First-principles data

| Formula | Space group | Functional | Remark | Energy of mixing from BaCaN4 and BaMgN4 in the C2 structure [meV/atom] |
|---|---|---|---|---|
| Ba2 Ca1 Mg1 N8 | C2, monoclinic | PET-OMat-S (machine-learned potential) | doubtful: the cell and its end members may not have kept one structure | 25.07 |